DFT results

| crystal | symmetry | functional | calculated smallest direct gap [eV] | observed |
|---|---|---|---|---|
| KCu4AsS4 | P21 | PBE0 | 3.20 | - |
| C40 CrSi2 | P6222 | r2SCANh | 1.48 | smallest direct gap = 0.67 eV (optical absorption) |